Computed values

We ran PET-OMAD-S (machine-learned potential) on Cd3HgS3Te [R3m] and found that its average volume per atom is 27.0 A^3/atom.
When monoclinic ordered AlSi<sub>0.25</sub>Ge<sub>0.75</sub>P [#8] (biaxially strained by +1% in the (001) plane) is calculated with r²SCAN, the average volume per atom is 21.5 A^3/atom.
When orthorhombic ordered Al<sub>0.5</sub>In<sub>0.5</sub>P<sub>0.25</sub>As<sub>0.25</sub>Sb<sub>0.5</sub> [#42] (uniaxial [100] strain of -2%) is calculated with HSE, the unit cell dimension a is 8.342 Å, the unit-cell parameter b is 8.630 Å, the cell parameter along the c axis is 12.28 Å, the theoretical density is 4.757 g/cm³, the mean nearest-neighbour (NN) spacing is 2.526 Å and the shortest P nearest-neighbour distance is 2.415 Å.
We ran r2SCAN+D3(BJ) on InGeS3 [C2/m] (-2% biaxial strain in the (001) plane) (remark: without LO-TO splitting) and found that its ω<sub>max</sub>(Γ) is 439 cm⁻¹.
When hexagonal Nb<sub>4</sub>AuGaC<sub>2</sub> [#187] is calculated with HSE, the density of states N(E) averaged over approximately E<sub>F</sub> ± 0.2 eV is 0.317 states/eV per atom.
We ran TM on trigonal Bi<sub>4</sub>As<sub>2</sub>S<sub>3</sub> [#164] and found that its orientationally averaged effective hole mass (harmonic average) is 0.245 m_0.
We ran HSE06+D3 on monoclinic SiSSe [#12] and found that its calculated bandgap energy is 3.41 eV.
When rhombohedral ordered HgSe<sub>0.8</sub>Te<sub>0.2</sub> [#160] (uniaxial [0001] strain of +1.2%) is calculated with r²SCAN (remark: without LO-TO splitting), the ω<sub>max</sub>(Γ) is 171 cm⁻¹.
We ran HSE on zinc-blende cadmium selenide [#216] and found that its calculated bandgap energy is 1.48 eV. In experiments on it, the band gap is 1.7 eV (sphalerite, 300 K, direct).
We ran HSE on monoclinic gallium vanadate (GaVO<sub>4</sub>) [#13] (at the lattice parameters of GaTaO<sub>4</sub>) and found that its lowest zone-centre optic mode frequency (negative when imaginary) is -90.04 cm⁻¹.
When tetragonal MgRhCu<sub>2</sub> [#119] (at the lattice parameters of MgAgCu<sub>2</sub>) is calculated with r²SCAN, the density of states N(E) averaged over approximately E<sub>F</sub> ± 0.2 eV is 0.548 states/eV per atom, the ⟨v<sub>F</sub>⟩ is 4.625 10⁵ m/s, the ħω_p (directional average) is 5.046 eV, the ħω_p,ab is 4.885 eV, the ħω_p,c is 5.354 eV and the ρ<sub>0λ</sub> averaged over transport directions is 10.41 10⁻¹⁶ Ω m².
When tetragonal Cs<sub>2</sub>CaMgP<sub>2</sub> [#115] is calculated with GGA-PBEsol, the elastic Debye temperature θ<sub>D</sub> is 221.9 K.
When cubic Pb<sub>7</sub>Si [#215] is calculated with PET-OMat-S (machine-learned potential), the ΔH<sub>f</sub> is 0.34 eV/atom.
When rhombohedral HgGa<sub>4</sub>P<sub>4</sub>Te [#160] is calculated with r2SCAN+rVV10, the average volume per atom is 22.4 A^3/atom.
We ran ωB97X on double perovskite Sr2AlTaO6 [Fm-3m] (-2.4% uniaxial strain along [001]) and found that its calculated minimum direct energy gap is 10.33 eV, its strain energy is 5.683 meV atom⁻¹ and its uniaxial stress (tension positive) is -6.408 GPa.
We ran HSE12s+SOC on rhombohedral Zr<sub>2</sub>SbS [#160] and found that its calculated bandgap energy is 0.00 eV.